With PBE, we obtain for the (010) surface of W2Ag [Fmmm] (11.1 Å film) a work function of 4.69 eV.

Calculations on the (100) surface of PdNiGe2 [Pmn21] (3.5 Å film) with PBE yield a density of states within about 0.2 eV of the Fermi level of 0.594 states/eV per atom.

With PBEsol, we obtain for a (11-20) slab of CdSiP<sub>2</sub> [#160] (7.8 Å film) a calculated band gap of 0.50 eV. When bulk CdSiP2 (chalcopyrite, I-42d) is measured, the band gap is 2.2 eV (298 K).

With PBE, we obtain for a film, in (111) orientation, of Au (about 12 Å thick, with Ag for the outermost Au) a work function of 4.58 eV.

Calculations on an isolated sheet of As [#64] (3 layers) with PBEsol+D3(BJ) yield a work function of 4.37 eV. Experimentally, As (amorphous) has a work function of 4.66 eV (300 K, photoelectric emission).

With PBE, we obtain for Sc2InGa2N5 [Cm] a formation energy of -0.63 eV/atom.

Calculations on Li<sub>i</sub><sup>×</sup> in NiSi<sub>3</sub>P<sub>4</sub> [#42] (under +0.75% of biaxial strain in the (110) plane, 32-atom cell) with PBE yield a calculated widest gap near the Fermi level of 0.281 eV and a calculated gap between filled and empty levels of 0.000 eV.

With HSE06@PBE, we obtain for a (100) slab of MgZn<sub>4</sub>S<sub>5</sub> [#44] (5.7 Å film) an electron affinity of 3.11 eV.

Calculations on TiGeSi<sub>2</sub>N<sub>4</sub>O<sub>2</sub> [#1] with PBEsol yield a density of 3.310 g/cm³, a mean distance to the nearest neighbour of 1.717 Å, a lattice constant a of 5.079 Å, a lattice constant b of 5.427 Å, a lattice constant c of 5.433 Å and a mean distance from Ge to its 4 nearest neighbours of 1.814 Å.

With PBE, we obtain for a film, in (001) orientation, of HfC (about 12 Å thick) a calculated band gap of 0.00 eV.

Calculations on Cd<sub>Ga</sub> in GaAlO<sub>3</sub> [#148] (1 in 8) with PBEsol yield a net spin moment of the cell of 1 μB and a largest spin moment on one atom of 0.105 μB.

With r2SCAN, we obtain for CdMgMo<sub>2</sub>O<sub>8</sub> [#3] (remark: doubtful: it includes the strain energy of another functional's geometry) a formation energy of -2.22 eV/atom.

With PBEsol, we obtain for a (100) slab of WGeSi [#107] (8.1 Å film) a work function of 4.91 eV.

With LDA, we obtain for TaMn [#65] a magnetic moment of 0.17 μB/atom.

With PBEsol, we obtain for a (11-20) slab of CdNiSe<sub>2</sub> [#160] (4.1 Å film) a work function of 5.20 eV.

With PBEsol, we obtain for a (110) slab of RuRh<sub>2</sub>CoAl<sub>4</sub> [#99] (10.4 Å film) a work function of 4.88 eV.